DFT results

amorphous SiO₂ surface with an OH density of 4.1 nm⁻², reaction OH* + CF3C2H4SH → C3H4F3S* + H2O, 1.45 nm² slab cell, gas phase at 10 Pa by transition-state theory on rev-vdW-DF2//r²SCAN+rVV10 (remark: this method missed its lab check on sticking probabilities; an unconfirmed saddle; one patch of a glass that a learned potential made; the slab has a lower form; with estimated vibrations) → log10(net TOF / s⁻¹) at 150 °C, without competing reactions -10.5, log10(net TOF / s⁻¹) at 250 °C, without competing reactions -8.7, log10(net TOF / s⁻¹) at 350 °C, without competing reactions -7.5, log10(net TOF / s⁻¹) at 450 °C, without competing reactions -6.6
Y₂O₃(111) (bixbyite phase, hydroxylated, 3.1 μ-OH/nm²) + 2.1 adsorbed HF/nm², 1.94 nm² surface cell by r²SCAN+rVV10 → mean net atomic charge (Bader) of added H with 1 O neighbours 0.54 e, mean length of the H-O bonds formed by added H with O coordination number 1 0.961 angstrom